DFT results

r2SCAN gives a Ga atom (bonded to 4 O; 3.38 Å from the defect) at interstitial H (charge -1; as a hydroxyl; nearest metals Ga at 2.3 Å, Ga at 2.3 Å, Ga at 2.4 Å, Ga at 2.5 Å and Ga at 2.9 Å) in glassy Ga<sub>2</sub>O<sub>3</sub> (remark: such values missed their lab check; a learned potential made the glass; metals trap two of the electrons; includes a lasting rearrangement of the glass) a ⁷¹Ga quadrupolar coupling constant C_Q of -17.1 MHz and an EFG tensor asymmetry of 0.60.